DFT results

Pd₆LiCs₁₁I₁₂Cl₂₄ (P1) by HSEsol -> magnetic moment 0.00 μB per atom
Ag4Cd2Al3 (R3m) by PBEsol -> magnetic moment 0.00 μB per atom
AcCu8In7O16 (Cmcm) by HSE06 -> magnetic moment 0.00 μB per atom
NaLaO₅S (P2₁/c) by r²SCAN -> magnetic moment 0.00 μB per atom
cesium magnesium cadmium sulfide (Cs₂Mg₂CdS₄) (Ibam) by r2SCAN+rVV10 -> magnetic moment 0.00 μB per atom
B₄SbAs₃ (Pmn2₁) by HSE06 -> magnetic moment 0.00 μB per atom
W₃TeS₅ (P6̄2m) by r2SCAN+rVV10 -> magnetic moment 0.00 μB per atom
bixbyite indium oxide (Ia3̄) by r²SCAN -> magnetic moment 0.00 μB per atom
palladium sulfide (Pd₁₅S₂) (R3̄) by r²SCAN -> magnetic moment 0.00 μB per atom
MgK₂SiO₄ (Pca2₁) by r²SCAN -> magnetic moment 0.00 μB per atom
intermetallic Ni₃GaSn₂ (P6/mmm) by r²SCAN -> magnetic moment 0.00 μB per atom
AgBa₄SbTe₂ (P4/mmm) by r2SCAN+rVV10 -> magnetic moment 0.00 μB per atom
CaO2 (I4/mmm) by r2SCAN+rVV10 -> magnetic moment 0.00 μB per atom
Sc5Hg2B8 (R-3m) by r²SCAN -> magnetic moment 0.00 μB per atom
cesium lead tin telluride (Cs₈PbSn₃Te₁₂) (P2/m) by HSE06+D3 -> magnetic moment 0.00 μB per atom
Ta₂Ga₉Ca₈CsSi₆TeO₄₂ (C2) by PBEsol -> magnetic moment 0.00 μB per atom
potassium aluminum selenide (KAlSe₂) (I4/mcm) by r²SCAN -> magnetic moment 0.00 μB per atom
osmium triiodide (OsI₃) (P6₃/mcm) by r2SCAN+D3 -> magnetic moment 0.00 μB per atom
MgPbGeS₄ (I4̄) by r²SCAN -> magnetic moment 0.00 μB per atom
magnesium tungsten nitride (Mg₃WN₄) (I4̄2m) by HSE06 -> magnetic moment 0.00 μB per atom
strontium lanthanum copper oxide (Sr₃LaCu₂O₈) (Amm2) by r²SCAN -> magnetic moment 0.00 μB per atom
AlY₂SiO₅N (C2) by r²SCAN -> magnetic moment 0.00 μB per atom
ordered Sr₁.₅Ca₀.₅Nb₂SiO₇ (P2₁) by SCAN -> magnetic moment 0.00 μB per atom
PSeBr (P2₁/c) by r2SCAN+rVV10 -> magnetic moment 0.00 μB per atom
intermetallic CuInPb₂ (P4/nmm) by r²SCAN -> magnetic moment 0.00 μB per atom
SrCdGe (Pnma) by r2SCAN+rVV10 -> magnetic moment 0.00 μB per atom
intermetallic TaWPt₂ (I4̄m2) by r²SCAN (remark: the magnetic order is undecided) -> magnetic moment 0.52 μB per atom
Cs3K2Ti8O18 (Pm) by r²SCAN -> magnetic moment 0.00 μB per atom
intermetallic La₂Zr₃RuSn₂ (P4/mmm) by r²SCAN -> magnetic moment 0.00 μB per atom
Zn₄PoSe₃ (I4̄2m) by r²SCAN -> magnetic moment 0.00 μB per atom
intermetallic Au₂CuAl (Pmm2) by PBEsol -> magnetic moment 0.00 μB per atom
CaYbS2 (R-3m) by r²SCAN -> magnetic moment 0.00 μB per atom